Task: estimate the r²SCAN+rVV10 result for a free-standing (101) film of 8 cation layers cut from polar orthorhombic (Pca21) Hf0.5Zr0.5O2 (polar axis c, Hf and Zr in alternate planes, in-plane lattice relaxed, with areas as cut, with 1 × (OH⁻ added on the positive face and H⁺ added on the negative face) per 37 Å² cell) (remark: not checked against measurements).
Answer: ECN of cation layer 7 from the P+ surface 6.3 and ECN of cation layer 8 from the P+ surface 5.2

Q: What does r²SCAN+rVV10 give for a freestanding (001)-oriented HfO2 thin film 8 cation layers thick, cut from the ferroelectric orthorhombic Pca2_1 phase (polar c axis, in-plane lattice parameters relaxed, as-cut surface areas, clean surfaces, faces labeled by the as-cut polarization) (remark: not checked against measurements; the film left that phase as it relaxed, and what it became depends on the search)?
A: The ECN of cation layer 7 from the P+ surface is 6.3 and the ECN of cation layer 8 from the P+ surface is 4.9.

Task: estimate the r²SCAN+rVV10 result for a freestanding (101)-oriented ZrO2 thin film 8 cation layers thick, cut from the ferroelectric orthorhombic Pca2_1 phase (polar c axis, -1.5% in-plane biaxial strain, unpassivated, face labels refer to the polarization before relaxation) (remark: not checked against measurements; the film left that phase as it relaxed, and what it became depends on the search).
Answer: ECN of cation layer 7 from the P+ surface 6.1 and ECN of cation layer 8 from the P+ surface 5.2

Task: estimate the r²SCAN+rVV10 result for a free-standing (210) film of 16 cation layers cut from rock salt (Fm-3m) MgO (bare) (remark: not checked against measurements).
Answer: effective coordination number (ECoN) of cation layer 7, counted from the surface (average of the two surfaces) 6.0 and effective coordination number (ECoN) of cation layer 8, counted from the surface (average of the two surfaces) 6.0

Task: estimate the r²SCAN+rVV10 result for a free-standing wurtzite (P6_3mc) AlN(0001) slab with 10 cation layers (adsorption of OH⁻ at the positive polar face and H⁺ at the opposite face, each at an areal density of 3 per 33 Å², 2×2 cell) (remark: not checked against measurements).
Answer: ECN of cation layer 7 from the P+ surface 4.0, ECN of cation layer 8 from the P+ surface 4.0, ECN of cation layer 9 from the P+ surface 4.0 and ECN of cation layer 10 from the P+ surface 3.9

Q: What does r²SCAN+rVV10 give for a free-standing (001) film of 16 cation layers cut from rutile (P42/mnm) SnO2 (bare) (remark: not checked against measurements)?
A: The effective coordination number (ECoN) of cation layer 7, counted from the surface (average of the two surfaces) is 6.0 and the effective coordination number (ECoN) of cation layer 8, counted from the surface (average of the two surfaces) is 6.0.